First-principles data

At the HSE06 level, a neutral sulfur-site vacancy (VS) in Li2CdGeS4 (space group Pmn21, no. 31) (in the sulfur-rich limit) shows a defect formation energy of 2.24 eV. At the r2SCAN+rVV10 level, a neutral tellurium-site vacancy (VTe) in InGa2Te3 (space group C2/m, no. 12) (in the tellurium-rich limit) shows a defect formation energy of 2.12 eV. At the r²SCAN level, a neutral zinc-site vacancy (VZn) in chalcopyrite ZnSnAs2 (space group I-42d, no. 122) (in the zinc-rich limit) shows a defect formation energy of 2.34 eV. According to r²SCAN, a neutral germanium-site vacancy (VGe) in Cr2GeO6 (space group P42/mnm, no. 136) (in the germanium-rich limit) has a defect formation energy of 7.24 eV. At the r²SCAN level, a neutral oxygen-site vacancy (v_O) in VBO4 (space group I-4, no. 82) (in the oxygen-rich limit) shows a defect formation energy of 4.13 eV. At the GGA-PBEsol level, a neutral aluminum-site vacancy (VAl) in La2Ag5Al5 (space group Pmmm, no. 47) (in the aluminum-rich limit) shows a defect formation energy of 1.67 eV. At the r²SCAN level, a neutral gallium-site vacancy (VGa) in La2Rh3Ga9 (space group C2/c, no. 15) (in the gallium-rich limit) shows a defect formation energy of 1.74 eV. According to r²SCAN, a neutral hafnium-site vacancy (VHf) in pyrochlore La2Hf2O7 (in the hafnium-rich limit) has a defect formation energy of 16.27 eV. According to r2SCAN+rVV10, a neutral Te vacancy in Cs2AgTaTe4 (space group Fddd) (Te-rich) has a defect formation energy of 2.97 eV. According to r²SCAN, a neutral oxygen-site vacancy (VO) in M-type GdTaO4 (in the oxygen-rich limit) has a defect formation energy of 6.35 eV. According to r2SCAN+rVV10, a neutral mercury-site vacancy (VHg) in ordered Hg0.5Cd0.5Te (space group P-4m2, no. 115) (in the mercury-rich limit) has a defect formation energy of 1.49 eV. According to r2SCAN+rVV10, a neutral tungsten-site vacancy (VW) in ScWN2 (space group P-1, no. 2) (in the tungsten-rich limit) has a defect formation energy of 0.46 eV.